Computed values

PtSrI6 [R-3m] by optB88-vdW (remark: doubtful: the gap is so narrow that the bands may be inverted) → electron effective mass 0.17 m0
C8H6N2S6 [P21/c], at 0.5 GPa by r2SCAN → electron effective mass 0.81 m0